At the HSEsol level, tetragonal HfScAs (P4/nmm) (lattice parameters set to ScHfSb values) shows a density of states within about 0.2 eV of the Fermi energy of 0.588 states/eV per atom.